When tetragonal Nb4RhTi4 [I4/mmm, #139] is calculated with DFT (r2SCAN), the average QTAIM charge of Ti is 0.90 e, the average QTAIM charge of Nb is -0.43 e and the average QTAIM charge of Rh is -1.86 e.
When LaIn3Se6 [P21/m] is calculated with r²SCAN+rVV10, the B/G is 2.68, the speed of longitudinal sound waves is 3.80 km/s, the sound velocity v_T (shear mode) is 1.90 km/s, the v_m is 2.13 km/s, the Debye temperature is 215 K and the lower limit of lattice thermal conductivity is 0.49 W/(m K).
We ran DFT (r2SCAN) on the 119Sn Mössbauer spectrum of Na2SnGe2O6(OH)2 [P-1] and found that its mean isomer shift δ with respect to CaSnO3 or SnO2 is 0.02 mm/s.
We ran DFT (r2SCAN) on orthorhombic AgLaNi [Cmcm, #63] (remark: metallic, and in good metals electrons carry most of the heat) and found that its Wiedemann–Franz estimate of κ_e at T = 300 K is 19 W/(m K), its B/G is 3.00, its speed of longitudinal sound waves is 3.52 km/s, its sound velocity v_T (shear mode) is 1.69 km/s, its v_m is 1.90 km/s, its Debye temperature is 204 K and its lower limit of lattice thermal conductivity is 0.50 W/(m K).
We ran DFT (r2SCAN) on rhombohedral Ba2Sn7 [R-3m, #166] and found that its average QTAIM atomic volume of Ba is 30.8 Å³ and its average QTAIM atomic volume of Sn is 32.3 Å³.
When hibonite (calcium hexaaluminate) is calculated with DFT (r2SCAN), the in-plane (ab) hole effective mass is 1.2 m₀.
When tetragonal HfRu2Sn [P4/mmm, #123] is calculated with DFT (r2SCAN), the intraband plasma frequency is 0.82 eV, the RMS Fermi velocity is 2.83 ×10⁵ m/s, the resistivity–mean free path product (ρλ) is 276 ×10⁻¹⁶ Ω m², the smallest principal plasma frequency is 0.77 eV, the Drude plasma energy (maximum over directions) is 0.92 eV and the resistivity scaling figure of merit ρλ for the best axis is 161 ×10⁻¹⁶ Ω m².
When orthorhombic Cu2IrZn8 [Immm, #71] is calculated with DFT (r2SCAN), the N_5d(E_F) of Ir in states/(eV·Ir atom) is 0.45, the N_3d(E_F) of Cu in states/(eV·Cu atom) is 0.054 and the N_3d(E_F) of Zn in states/(eV·Zn atom) is 0.007.